CCSD(T)//ωB97X-D3(BJ) gives the gas-phase dissociative electron attachment e⁻ + HfCl2(NEtMe) → HfCl2⁻ + NEtMe (remark: not checked against measurements) an Eth (thermochemical, 0 K) of 2.74 eV. HSE06 on r2SCAN geometries gives α-Ga2O3 (R-3c) with Si on 3.12% of the Ga sites (1.3×10²¹ cm⁻³) (periodic array of neutral dopants, at the undoped r2SCAN lattice, no spin-orbit coupling) (remark: not checked against measurements) a penetration of the Fermi level into the conduction band of the impurity-free host with as many electrons in a uniform positive background of 1.335 eV. r2SCAN meta-GGA predicts that the 90 O atoms in amorphous In-Ga-Zn-O (In:Ga:Zn = 1:1:2) (defect-free, quenched sample 8) (remark: not checked against measurements; a learned potential made the glass) has a SD over atoms of the O 1s chemical shift (initial state) of 0.35 eV, a lowest initial-state O 1s core-level shift (CLS) with respect to the mean binding energy of -0.94 eV and a most positive initial-state O 1s chemical shift from the average binding energy of these oxygen atoms of 0.78 eV. r2SCAN on r2SCAN+rVV10 geometries predicts that one H2 molecule in vitreous LaAlO₃ (at one cell's lowest site, centred 2.34 Å from the nearest atom of the undisturbed glass, closest contact H to O 2.10 Å) (remark: not checked against measurements; a learned potential made the glass) has an E_sol (vs. free gas, < 0 if bound) of 0.11 eV. rev-vdW-DF2 gives an ordered monolayer of the alcohol C12H26O (R-OH → RO* + ½ H2, R = dodecyl) on bare Au(111) (4.58 molecules per nm², 1 per cell) (remark: this kind of calculation missed its lab check; such tilts were far too large; without the herringbone reconstruction) an off-normal tilt of the molecular chains of 39 °. rev-vdW-DF2 predicts that Ta(CH₃)₃Cl₂ adsorbed on Si-terminated TaSi₂(10-12) precovered with 6.5 I per nm² (1.53 nm² cell) (remark: this method missed its lab check on clean surfaces; the surface itself rearranges; an adsorbed state may be short-lived; the search may have missed a lower arrangement of the layer) has an adsorption energy, with more negative values meaning stronger binding of -0.46 eV. HSE06 hybrid DFT predicts that the point defect Er_Sb in BiSbTe₃ (P2/m) (an ordered alloy) has a r_min(Er–Te), charge state q = 0 of 3.07 angstrom and an off-centre displacement of the Er atom at charge 0 of 0.12 angstrom. rev-vdW-DF2 predicts that the band of the O-H stretch of hydrogen-bonded OH bonded to two Hf (2 modes per cell) at the reacting site before the step O-H* + MoOCl4 → O-MoOCl3* + HCl on hydroxylated monoclinic HfO₂(-111) with terminal and bridging OH densities of 2.3 and 2.3 nm⁻² respectively (1.3 nm² cell) (remark: not checked against measurements; other bonds also changed, which the equation doesn't show) has an integrated IR absorption intensity per cell, polarised along the surface normal of 74 km/mol. HSE06//r2SCAN+rVV10 gives the reaction HCl(g) → Cl(surface) + 1/2 H2(g) on In₀.₅Ga₀.₅As (110) surface, bare before adsorption, with 12.3 × 10¹⁴ Cl atoms/cm² adsorbed (1.46 nm² cell) (remark: r2SCAN+rVV10 missed its lab check on metals; a rebuilt layer, which a real surface needn't reach; the alloy is an ordered stand-in) a coverage-averaged reaction energy, 0 → this coverage of -0.46 eV. rev-vdW-DF2//r2SCAN+rVV10 predicts that the etch step *Al + *OH + HF(g) + H2O(g) → *Al-F + H2O(g) + H2O(g) (HF turning OH into H2O, with H2O as the proton's relay) on Al₂O₃(1-102) (α phase) with a hydroxylated surface of 4.1 terminal and 4.1 bridging OH per square nanometre (1.22 nm² cell) (remark: not checked against measurements) has an energy change on co-adsorbing the two unreacted molecules (negative means bound) of -2.54 eV, a reaction energy from separated reactants to separated products of -0.52 eV, a reaction energy from separated reactants to adsorbed products of -3.96 eV and an E_des (both gaseous products together) of 3.44 eV. LAK on r2SCAN geometries gives an In atom (neighbours O at 2.09, 2.10, 2.11, 2.24 and 2.42 Å; nearest metal Ga at 3.05 Å; 3.4 Å from the defect) at interstitial H (charge +1; as a hydroxyl; nearest metals Zn at 2.4 Å, Zn at 2.4 Å, Zn at 2.7 Å, In at 2.8 Å and Ga at 2.9 Å) in underdense amorphous InGaZnO₄ of density 5.24 g/cm³ (remark: such values missed their lab check, which had only other elements; a learned potential made the glass; includes a lasting rearrangement of the glass) a quadrupole coupling constant C_Q of ¹¹⁵In of 351 MHz and an EFG asymmetry parameter η of 0.35. r2SCAN meta-GGA gives a Ga atom (bonded to 4 O; 3.51 Å from the defect) at an O vacancy holding one H (charge +1; as H on metal; the missing O was bonded to 1 In, 2 Ga and 1 Zn; nearest metals Ga at 1.9 Å, In at 2.4 Å, Zn at 2.5 Å, Ga at 2.6 Å and Ga at 3.5 Å) in amorphous In-Ga-Zn-O (In:Ga:Zn = 3:2:1) (remark: such values missed their lab check; a learned potential made the glass) a ⁷¹Ga C_Q of 4.0 MHz and an EFG asymmetry parameter η of 0.31.